Calculations on the first transition state in the aqueous cleavage of the Zr-O bond of Zr(OSiH3)2(OH)-OSiH3 (a cluster model of a silicate of Zr) by HF with H3O⁺ (3 further explicit waters, etchant at 1 mol/L, its parts already together, a path on which the metal first binds the new group; at this point: Zr-F forms) with ωB97M-V/SMD//B3LYP-D4 yield a Zr-O Wiberg bond order (bond to the leaving group) of 0.83, an intrinsic atomic orbital charge on the central Zr of 1.75 e, an intrinsic atomic orbital charge on the leaving O of -0.92 e and a Zr-F Wiberg bond order (forming bond) of 0.15.

With ωB97M-V/SMD//B3LYP-D4, we obtain for the second transition state in the aqueous cleavage of the Zr-O bond of Zr(OSiH3)2(OH)-OSiH3 (a cluster model of a silicate of Zr) by HF (3 further explicit waters, etchant at 1 mol/L, a path on which the metal first binds the new group; at this point: 2 H transfers) a Zr-O Wiberg bond order (bond to the leaving group) of 0.41, an intrinsic atomic orbital charge on the central Zr of 1.76 e and an intrinsic atomic orbital charge on the leaving O of -0.94 e.

Calculations on the third transition state for Zr–O bond cleavage in Zr(OH)F₂-OZr(OH)₃ (ZrO₂ cluster model) by H₃PO₄ in water (3 further explicit waters, etchant at 1 mol/L, a path on which the metal first binds the new group; at this point: Zr-O forms) with ωB97M-V/SMD//B3LYP-D4 yield a Zr-O Wiberg bond order (bond to the leaving group) of 0.51, an intrinsic atomic orbital charge on the central Zr of 1.89 e, an intrinsic atomic orbital charge on the leaving O of -0.82 e and a Zr-O Wiberg bond order (forming bond) of 0.07.